First-principles data

cadmium thiogallate (CdGa2S4) was studied in r2SCAN meta-GGA, where its shear elastic modulus equals 23.2 GPa, its E equals 59.2 GPa, its Poisson's coefficient ν equals 0.27, its crystallographic density Dx equals 3.95 g/cm^3, its inverse volume compressibility equals 43.5 GPa and its universal elastic anisotropy (AU) equals 1.2. In experiments on it, the density is 4.03 g/cm³ (defect chalcopyrite).
Within r2SCAN meta-GGA, Pd5B (space group Cm) is found to have a shear elastic modulus of 49.0 GPa, an E of 134 GPa, a Poisson's coefficient ν of 0.37, a crystallographic density Dx of 11 g/cm^3, an inverse volume compressibility of 177 GPa and a universal elastic anisotropy (AU) of 1.5.
GeAs2-type silicon diphosphide was studied in r2SCAN+rVV10, where its shear elastic modulus equals 18.6 GPa, its E equals 45.0 GPa, its Poisson's coefficient ν equals 0.21, its crystallographic density Dx equals 2.41 g/cm^3, its inverse volume compressibility equals 18.3 GPa and its universal elastic anisotropy (AU) equals 7.5. Experiment gives SiP2 (phase not stated) a bulk modulus of 128.4 GPa (298 K).
SnAgLaSe3 (space group P2_1/m, monoclinic) was studied in r2SCAN+rVV10, where its shear elastic modulus equals 21.9 GPa, its E equals 55.8 GPa, its Poisson's coefficient ν equals 0.28, its crystallographic density Dx equals 6.23 g/cm^3, its inverse volume compressibility equals 35.9 GPa and its universal elastic anisotropy (AU) equals 2.2.
Within r2SCAN meta-GGA, ScAuCaSe3 (space group P2_1/m, monoclinic) is found to have a shear elastic modulus of 23.7 GPa, an E of 62.3 GPa, a Poisson's coefficient ν of 0.31, a crystallographic density Dx of 6.30 g/cm^3, an inverse volume compressibility of 54.9 GPa and a universal elastic anisotropy (AU) of 1.5.
Within r2SCAN meta-GGA, AlKP4O12 (space group C2/m, monoclinic) is found to have a shear elastic modulus of 28.1 GPa, an E of 71.3 GPa, a Poisson's coefficient ν of 0.27, a crystallographic density Dx of 2.49 g/cm^3, an inverse volume compressibility of 50.5 GPa and a universal elastic anisotropy (AU) of 2.4.
RhCoSb2 (space group P-3m1, trigonal) was studied in r2SCAN meta-GGA, where its shear elastic modulus equals 67.1 GPa, its E equals 171 GPa, its Poisson's coefficient ν equals 0.27, its crystallographic density Dx equals 9.40 g/cm^3, its inverse volume compressibility equals 126 GPa and its universal elastic anisotropy (AU) equals 0.50.
C18H10Cl8CuF4N2S2 (space group P-1, triclinic) was studied in r2SCAN+rVV10, where its shear elastic modulus equals 6.4 GPa, its E equals 16.6 GPa, its Poisson's coefficient ν equals 0.29, its crystallographic density Dx equals 1.97 g/cm^3, its inverse volume compressibility equals 12.3 GPa and its universal elastic anisotropy (AU) equals 1.2.
Within r2SCAN meta-GGA, Sr4BiO7 (space group P21) is found to have a shear elastic modulus of 40.7 GPa, an E of 106 GPa, a Poisson's coefficient ν of 0.30, a crystallographic density Dx of 5.75 g/cm^3, an inverse volume compressibility of 84.7 GPa and a universal elastic anisotropy (AU) of 0.44.
Within r2SCAN meta-GGA, AlAuAg (space group Cmcm, orthorhombic) is found to have a shear elastic modulus of 28.4 GPa, an E of 77.9 GPa, a Poisson's coefficient ν of 0.37, a crystallographic density Dx of 11 g/cm^3, an inverse volume compressibility of 98.5 GPa and a universal elastic anisotropy (AU) of 3.1.
Sn2Al3AgY3 (space group P-62m, hexagonal) was studied in r2SCAN meta-GGA, where its shear elastic modulus equals 41.2 GPa, its E equals 105 GPa, its Poisson's coefficient ν equals 0.27, its crystallographic density Dx equals 5.68 g/cm^3, its inverse volume compressibility equals 76.9 GPa and its universal elastic anisotropy (AU) equals 0.59.
ZnPtBa (space group P6_3/mmc, hexagonal) was studied in r2SCAN meta-GGA, where its shear elastic modulus equals 21.8 GPa, its E equals 58.3 GPa, its Poisson's coefficient ν equals 0.33, its crystallographic density Dx equals 8.45 g/cm^3, its inverse volume compressibility equals 56.0 GPa and its universal elastic anisotropy (AU) equals 0.28.